* Cl elimination from adsorbed cyclo[C(CH2CH3)(SiCl)CHCHCHCH] to adsorbed cyclo[C(CH2CH3)(Si)CHCHCHCH] plus adsorbed Cl on the Si-terminated CoSi2(111) surface: rev-vdW-DF2 (remark: the saddle has no imaginary mode on a rigid slab; a lower path, on which other bonds change too, may exist; the barrier may be too low, as DFT didn't follow the whole path) silicon-chlorine distance in the activated complex (bond being broken) 3.11 Å, transition-state net Bader charge of the adsorbate -1.30 e, ZPVE correction to the forward barrier height -0.03 eV